Simulation summary

beta-MgCl$_{2}$ in No. 164 by vdW-DF-C09 => elastic constant C44 8.92 GPa, Poisson's ratio (Hill average) 0.248
InAuCuSb in P3m1 by PET-OMat-S (machine-learned potential) => elastic constant C44 32.22 GPa, Poisson's ratio (Hill average) 0.371, longitudinal speed of sound in a polycrystal 3.349 km/s, transverse speed of sound in a polycrystal 1.516 km/s, elastic Debye temperature 183.8 K